DFT results

* RbZnHTe (P21/m): r2SCAN+rVV10 incompressibility 15 GPa
* Heusler Co2TiGa, (331) slab: DFT-r2SCAN electron work function 4.0 eV
* Ag7NiAl7SiTe16 (P2, no. 3): HSEsol net spin moment 0.0 Bohr magnetons per atom
* CsBa7Ni9Ru3Zn4GeAs15 (Pmm2): DFT-r2SCAN formation energy per atom -0.7 eV per atom
* lithium metaantimonate (R3c, no. 161): r2SCAN+rVV10 net spin moment 0.0 Bohr magnetons per atom
* NaInS2 (R-3m, no. 166), (10-14) slab, against: water: band alignment (HSE06, as a correction to r2SCAN) energy difference E_C − E(H⁺/H₂) at pH 7 (HSE06, vacuum scale) 0.80 eV, band-edge overpotential for oxygen evolution χ(O₂) at pH 7 (HSE06) 0.77 eV, lower of the HSE06 driving forces for hydrogen and oxygen evolution at pH 7 0.77 eV
* LaSiAsO6 (P312, no. 149), (10-11) slab: DFT-r2SCAN E_surf 1.0 J m-2
* YPt8Cu4 (I4/mmm, no. 139), (110) slab: DFT-r2SCAN electron work function 5.1 eV
* InSi18As6 (P1, no. 1): DFT-r2SCAN elongation of the crystal's equilibrium form 1.07, particle flatness (Wulff model) 1.13, Wulff area ratio A_{hkl}/A_total for the dominant form 24 %, Wulff-averaged surface energy 0.97 J m-2, formation energy of a 5 nm nanoparticle 0.155 eV per atom, particle sphericity from the Wulff construction 0.93
* Na2RuNbO6 (I212121): DFT-r2SCAN V/N 13 Å3/atom
* molybdenum monoarsenide (P-6m2, no. 187): DFT-r2SCAN formation energy per atom -0.3 eV per atom
* ScPd5Sn (P4/mmm), (001) surface: DFT-r2SCAN E_surf 1.4 J m-2